Computed values

LDA predicts that KIBr₂ [R-3m, #166] has a lowest zone-center optical phonon frequency (negative if imaginary) of 63.73 cm-1.
GFN1-xTB (tight binding) predicts that Si₄GeSn₃ [Pmm2, #25] (+1.6% equibiaxial strain in (010)) has a lowest zone-center optical phonon frequency (negative if imaginary) of 44.70 cm-1.
GGA-PBEsol predicts that Sr₃CaLi₂ [P4/mmm, #123] has a lowest zone-center optical phonon frequency (negative if imaginary) of 48.44 cm-1, a ρab (phonon-limited, 300 K) of 19.11 μΩ·cm, a phonon contribution to the c-axis resistivity at 300 K of 23.98 μΩ·cm, an electron-phonon coupling parameter of 0.245 and a 300 K electron mean free path of 10.91 nm.
r²SCAN predicts that ZnS (zinc sulfide) [P3m1, #156] (+1.8% shear, axes [0001] and [1-100]) has a lowest zone-center optical phonon frequency (negative if imaginary) of 33.75 cm-1, a mean clamped-ion dielectric constant of 5.410 and a long-wavelength refractive index n∞ averaged over polarisation directions of 2.326. Measurements on unstrained ZnS (cubic, F-43m) find an electronic permittivity of 5.13. Measurements on unstrained ZnS (β, F-43m) find a refractive index of 2.36 (single crystal, at 600 nm).
SevenNet-0 (machine-learned potential) gives CdMg6S7 [R3m] a lowest zone-center optical phonon frequency (negative if imaginary) of 33.89 cm-1.
PET-OMat-S (machine-learned potential) predicts that ilmenite NiTiO3 [R-3] (+1.5% uniaxial strain along [1-100]) (remark: not the ground state) has a lowest zone-center optical phonon frequency (negative if imaginary) of 179.6 cm-1.
r²SCAN gives Li₄SrSb₂ [R-3m, #166] a lowest zone-center optical phonon frequency (negative if imaginary) of 66.65 cm-1.
AM05 gives TiCo2Si [Fm-3m] a lowest zone-center optical phonon frequency (negative if imaginary) of 212.7 cm-1.
r²SCAN predicts that InAl₂Sb₃ [I-4m2, #119] has a lowest zone-center optical phonon frequency (negative if imaginary) of 50.36 cm-1.
PET-OMAD-S (machine-learned potential) gives Ti₂Pd₂InGa [P-6m2, #187] a lowest zone-center optical phonon frequency (negative if imaginary) of 61.03 cm-1.
r²SCAN gives WC-type zirconium monotelluride (+0.8% equibiaxial strain in (10-10)) a lowest zone-center optical phonon frequency (negative if imaginary) of 191.7 cm-1.
HSE06 predicts that Ag2Pb2S3 [C2/m] has a lowest zone-center optical phonon frequency (negative if imaginary) of -60.35 cm-1.